With rev-vdW-DF2, we obtain for an ordered monolayer of the alcohol C4H10O (R-OH → RO* + ½ H2, R = butyl) on bare (0001)-oriented cobalt surface (3.81 molecules per nm², 1 per cell) (remark: this kind of calculation missed its lab check; such tilts were far too large) a tilt of the tails from the surface normal of 51 degrees. Calculations on an O atom (bonded to 2 Ga and 1 Zn; 3.38 Å from the defect) at an O vacancy holding one H (charge +1; as H on metal; the missing O was bonded to 3 In; nearest metals In at 2.0 Å, In at 2.2 Å, In at 2.3 Å, Ga at 3.2 Å and Zn at 3.6 Å) in InGaZnO₄ in a low-density amorphous state at 4.75 g/cm³ with LAK on r2SCAN geometries (remark: such values missed their lab check; a learned potential made the glass) yield a quadrupole coupling C_Q of ¹⁷O of 5.27 MHz. With LAK on r2SCAN geometries, we obtain for a Zn atom (bonded to 4 O; 3.68 Å from the defect) at interstitial H (charge -1; as a hydroxyl; nearest metals Zn at 2.3 Å, Zn at 2.4 Å, Zn at 2.5 Å, In at 2.8 Å and Zn at 3.0 Å) in amorphous InZnO_x (In/Zn = 1/2) (remark: such values missed their lab check; a learned potential made the glass; metals trap two of the electrons, and in HSE06 such forms are almost never as stable as charge +1) a quadrupole coupling C_Q of ⁶⁷Zn of 28.8 MHz. With scalar-relativistic ωB97M-V, we obtain for the isolated neutral V–Hf diatomic system (lowest electronic state found, spin-unrestricted) (remark: unlike r2SCAN's) a net number of unpaired spins (1.5 Å apart) of 3. With rev-vdW-DF2 on r2SCAN+rVV10 geometries, we obtain for h-BN monolayer, free-standing, with a 21.8° tilt grain boundary of 5- and 7-membered rings with like-atom N-N bonds, and one Pt atom (remark: not checked against measurements) a barrier to pass through the sheet from where it lands (from above) of 2.18 eV and a barrier to pass through the sheet from where it lands (from below) of 2.18 eV. Calculations on Mo on Hf's site in monoclinic HfO2 in P21/c (charge -1, spin 3/2, about C1 symmetry) with PBEsol on HSE06 geometries yield a net spin on all the Hf atoms of 0.13 electrons, a net spin on all the Mo atoms of 2.29 electrons and a net spin on all the O atoms of 0.59 electrons. Calculations on an O atom (bonded to 1 Ga and 2 Zn; to 1 Ga and 3 Zn without the defect; 2.41 Å from the defect) at interstitial H (charge +1; as a hydroxyl; nearest metals Zn at 2.3 Å, Ga at 2.5 Å, In at 2.7 Å, Zn at 2.8 Å and Ga at 3.0 Å) in amorphous In-Ga-Zn oxide (In:Ga:Zn = 1:2:1) with r²SCAN (remark: such values missed their lab check; a learned potential made the glass; includes a lasting rearrangement of the glass) yield a quadrupole coupling C_Q of ¹⁷O of 4.59 MHz and a field-gradient asymmetry η of 0.58. With r2SCAN+rVV10, we obtain for the reaction GeH3Cl(g) → GeH3* + Cl* (dissociative adsorption; the two halves go to facing atoms of two dimer rows) at whichever two nearby dimer atoms give the lowest path (bare Si and bare Si) on clean Si(001)-(2×1) (2.36 nm² cell) (remark: this method missed its lab check on barriers; a state with two lone dangling bonds may have a lower, spin-polarized form; the saddle may be that of another motion) an activation barrier (from the adsorbed state) of 0.03 eV, a transition-state energy (relative to the separated reactants) of -0.61 eV, a reverse barrier of 1.88 eV and an overall barrier (largest rise from any state to a later one) of 0.03 eV. Calculations on the gas-phase reaction Si2H6 + HF → SiH3F + SiH4 with transition-state theory on r2SCAN-D4//PBE0-D3(BJ) (remark: not checked against measurements; the barrier from the reactants' complex may be much higher) yield a log10 of the rate per molecule in s⁻¹ under 100 Pa of the co-reactant (200 °C) of -10.4, a log10 of the rate per molecule in s⁻¹ under 100 Pa of the co-reactant (300 °C) of -8.0 and a log10 of the rate per molecule in s⁻¹ under 100 Pa of the co-reactant (400 °C) of -6.3. With optB88-vdW//rev-vdW-DF2, we obtain for Al(CH₃)Cl* → AlCl* + CH₃* on Al/Ir-terminated IrAl(110) (remark: the same calculation in rev-vdW-DF2 missed its lab check; no saddle was found on the path) an energy of the proposed path's top above the adsorbed reactant of 0.49 eV. With r2SCAN+rVV10, we obtain for the band of the rock of CH3 bonded to C (mixed with the C-C stretch of CH2 bonded to C and Si; C-C stretch of CH3 bonded to C; the lower in wavenumber of 2 such; one mode per cell) at the reacting site after the step N-H* + Si(nPr)Cl3 → N-Si(nPr)Cl2* + HCl on β-Si3N4(0001) with 6.0 NH2 and 6.0 NH per nm² (1.5 nm² cell) (remark: not checked against measurements; the product may have lower forms) an infrared intensity (per cell, field normal to the surface) of 0.0 km/mol. With scalar-relativistic LDA, we obtain for the isolated neutral Mo–Re diatomic system (lowest electronic state found, relative to the separate atoms) (remark: not checked against measurements) an interaction energy (0.35 Å apart) of 10503.9 eV, an interaction energy (0.4 Å apart) of 7195.9 eV, an interaction energy (0.45 Å apart) of 5023.4 eV, an interaction energy (0.5 Å apart) of 3536.2 eV, an interaction energy (0.6 Å apart) of 1877.4 eV and an interaction energy (0.7 Å apart) of 1071.0 eV. With r2SCAN on r2SCAN+rVV10 geometries, we obtain for the reaction Si-H + H2 → Si-H + H2 of one molecule with one Si-H bond in hydrogenated amorphous silicon carbonitride (SiCN:H) with 39% H (modelled as Si36N22C28H54) (at one 1.49 Å bond picked as typical, with the attacked Si bonded to 1 H, 1 N and 2 C, and the leaving H to 1 Si) (remark: the same calculation in r2SCAN+rVV10 missed its lab check on reaction energies; the glass is a bond-switching model; an exchange, so it measures only a rearrangement of the glass) a reaction energy (from the free gas and the empty glass, with the by-product removed to the gas, negative if favourable) of 0.00 eV. With r²SCAN, we obtain for monoclinic (P21/c) ZrO2 with uncompensated vacancies on 1.56% of the O sites (clamped to the polar phase's (001) plane at -2% biaxial strain, in its own lowest orientation, Zr32O63 cell) (remark: not checked against measurements) a shortest edge of the pseudocubic cell of 4.971 Å, a middle edge of the pseudocubic cell of 5.178 Å and a longest edge of the pseudocubic cell of 5.388 Å. With r2SCAN-D4//ωB97X-D3(BJ), we obtain for the gas-phase dissociative ionization e⁻ + Ru(MeCp)(NH2) → Ru(MeCp) + NH2⁺ + 2 e⁻ (remark: not checked against measurements) a thermochemical threshold energy at 0 K of 15.09 eV. Calculations on the reaction O-H* + Hf(NEtMe)4 → O-Hf(NEtMe)3* + HNEtMe (Hf(NEtMe)4 = tetrakis(ethylmethylamido)hafnium) at a full inhibitor layer of (dimethylamino)trimethylsilane (bound by SiMe3(NMe2) + H* → SiC3H9* + C2H7N; 2.8 per nm²), less one molecule per cell, on amorphous SiO₂ with 4.1 OH/nm² (1.45 nm² cell, gas at 10 Pa) with transition-state theory on ωB97M-V//r2SCAN+rVV10 (remark: not checked against measurements; one patch of a glass that a learned potential made; the slab has a lower form; with estimated vibrations) yield a Arrhenius activation energy of desorption of the gaseous product (250 °C) of 0.76 eV and a log10 of the rate constant of desorption of the gaseous product in s⁻¹ (250 °C) of 10.8. With HSE06 on r2SCAN+rVV10 geometries, we obtain for a (001)-oriented TiO₂/SiO₂ superlattice in the rutile structure (2 and 2 cation planes in turn, stress-free, space group P-421m) (remark: not checked against measurements) a theoretical band gap of 3.35 eV. With r2SCAN+rVV10, we obtain for a Cl atom (bonded to 2 Zr of the surface) of reacted SiCl4 (split into Cl3Si (on O and Zr) and Cl (on Zr)) on bare monoclinic ZrO2(-111) (coverage 0.75 per nm²) (remark: other products may be lower) a shortest bond length Cl-Zr (to the surface) of 2.62 Å, a longest bond length Cl-Zr (to the surface) of 2.92 Å and a height above the adsorbate-free surface's top heavy atom of 0.9 Å. Calculations on rutile NbO₂ (r2SCAN structure) with HSE06 + Boltzmann transport with a constant mean free path (remark: not checked against measurements; the lattice has imaginary phonons at 295 K in one or more functionals) yield a transverse orbital magnetoresistance Δρ/ρ (averaged over three axes, with field times mean free path at 100 T nm) of 0.23 %, a transverse orbital magnetoresistance Δρ/ρ (averaged over three axes, with field times mean free path at 1000 T nm) of 14 %, a longitudinal orbital magnetoresistance Δρ/ρ (averaged over three axes, with field times mean free path at 100 T nm) of 0.077 % and a longitudinal orbital magnetoresistance Δρ/ρ (averaged over three axes, with field times mean free path at 1000 T nm) of 3.3 %. With r2SCAN+rVV10, we obtain for lone iridium atom on a free-standing one-layer 1T-TiS₂ membrane with one missing S atom in the top face (at the transition state for passing through) a deformation energy of the sheet of 2.60 eV. With GGA-PBEsol, we obtain for wurtzite GaN with Ca on 6.25% of the cation sites and compensating vacancies on 2.08% of the N sites (stress-free, one quasi-random Ga45Ca3N47 cell, uniform polarization reversal through the layered hexagonal structure) (remark: not checked against measurements) a switching barrier of 382.1 meV per formula unit, an energy of the reversed state relative to the start, with the dopants left in place of 1.2 meV per formula unit and a spontaneous polarization (half the charge switched along c) of 125.7 μC/cm². With PBEsol (partly with r2SCAN force constants) + T-matrix and Boltzmann transport, we obtain for Sc on Zn's site in wurtzite ZnO in P63mc (charge +1, no free-carrier scattering, averaged over directions) (remark: the same calculation in r2SCAN missed its lab check on dopants that give free carriers; the defect's scattering is probably a little low) a lattice thermal conductivity at 300 K (1e17 defects/cm³) of 46.4 W/(m K), a lattice thermal conductivity at 300 K (1e18 defects/cm³) of 46.3 W/(m K), a lattice thermal conductivity at 300 K (1e19 defects/cm³) of 45.6 W/(m K), a lattice thermal conductivity at 300 K (1e20 defects/cm³) of 40.6 W/(m K) and a lattice thermal conductivity at 300 K (1e21 defects/cm³) of 24.7 W/(m K). With r2SCAN+rVV10, we obtain for monoclinic HfO₂, space group P21/c, with Y on 6.25% and Ta on 6.25% of cation sites (stress-free, one quasi-random Hf28Y2Ta2O64 cell) (remark: not checked against measurements) a shortest edge of the pseudocubic cell of 5.100 Å, a middle edge of the pseudocubic cell of 5.195 Å and a longest edge of the pseudocubic cell of 5.266 Å. Calculations on CH₃C(C)CH(a) → CH₃C(C)C(a) + H(a) on the Ru(0001) facet with r2SCAN+rVV10//rev-vdW-DF2 (remark: not checked against measurements) yield a reaction energy (each species adsorbed separately) of 0.05 eV. With ωB97X-D3(BJ), we obtain for gaseous (SiMe2O)3⁺ (doublet, cation of: hexamethylcyclotrisiloxane) a lowest Hirshfeld spin population on one CH3 group of 0.00, a highest Hirshfeld spin population on one CH3 group of 0.65, a lowest Hirshfeld spin population on one Si atom of 0.00, a highest Hirshfeld spin population on one Si atom of 0.12, a lowest Hirshfeld spin population on one O atom of 0.00 and a highest Hirshfeld spin population on one O atom of 0.06. With r2SCAN+rVV10//rev-vdW-DF2, we obtain for the reaction Mo((CH3)3CN)2(N(CH3)2)2(g) → Mo(s) + 2 CH3C(CH2)CH3(g) + 4 HCN(g) + 5 H2(g) (remark: this method missed its lab check, putting depositions too far uphill) an electronic reaction energy of 9.75 eV, a reaction free energy with each gas at 1 bar (200 °C) of 1.42 eV, a reaction free energy with each gas at 1 bar (300 °C) of -0.01 eV and a reaction free energy with each gas at 1 bar (400 °C) of -1.44 eV. With PBE0-D3(BJ) on r2SCAN+rVV10 geometries, we obtain for the reaction Y-O + H2O → Y-OH + H-O of one molecule with one Y-O bond in amorphous Y2Si2O7 (at one 2.32 Å bond picked for a low transition state, with the attacked Y bonded to 8 O, and the leaving O to 1 Si and 2 Y at angles of 100° and 163° to the bond) (remark: barely checked against measurements; a learned potential made the glass; other bonds change too; probably about 0.2 eV too low, to judge by coupled cluster on molecules; the search is unsure in glasses with a metal; the attacked bond doesn't fully break) a transition-state energy (relative to the free gas and the empty glass) of -1.06 eV and an activation barrier (from the molecule's lowest state beside the bond) of 0.57 eV. With PBE0-D3(BJ)/SMD//B3LYP-D4 with no outer waters and a literature proton hydration energy, we obtain for C₅H₁₂NO₂S⁺ = C₅H₁₁NO₂S + H⁺ in aqueous solution (ligand, in any protonation state: L-methioninate) (remark: the same calculation in ωB97M-V/SMD missed its lab check; the method's mean absolute error on like measurements is 3.8 log units) a pKa at 25 °C of 3.2. Calculations on a single Ru adatom on uncoated TiC(100) with RPBE (remark: the same calculation in r2SCAN+rVV10 missed its lab check on metal adatoms) yield an adsorption energy from the free atom (negative if bound) of -3.734 eV. Calculations on Br⁻ formation from gaseous SFBr by electron-induced ion-pair dissociation, leaving SF⁺ with CCSD(T)//ωB97X-D3(BJ) (remark: not checked against measurements) yield a thermochemical threshold energy at 0 K of 9.09 eV. With HSE06 (relaxed in HSE06), we obtain for substitutional N at the O site in amorphous Ga₂O₃ (at an O site originally bonded to Ga at 1.82 Å, Ga at 1.91 Å, Ga at 1.95 Å) (remark: a learned potential made the glass; not checked against measurements, and a related check on crystals missed; the RPA puts such levels lower in energy; one site in one model) a transition level below conduction band (+1/-1) of 1.42 eV. With HISS, we obtain for a Si dangling bond (backed by three Si) near the interface of HfSiO4 on Si(001) (0.7 Å into the Si from interface 1, the upper (001) face of Si against HfSiO4) (remark: one site in one model; shallow levels aren't counted) a stable charge with the Fermi level at the VBM of Si of 1 e and a stable charge with the Fermi level at the CBM of Si of -1 e.